Calculated properties

| Formula | System | Theory | Remark | Fermi level above the amorphous In2O3 VBM at which charge states +4 and +3 have equal formation energy [eV] |
|---|---|---|---|---|
| O vacancy with added NH near the interface of amorphous HfO2 on amorphous In2O3 | 2.4 Å from interface 1 on the amorphous In2O3 side | DFT-HSE06 | one site in one model; a metastable level; the glass itself may hold the carrier; the passivant doesn't stay bonded at the defect; includes a wider rearrangement of the stack; this method missed its lab check | 1.39 |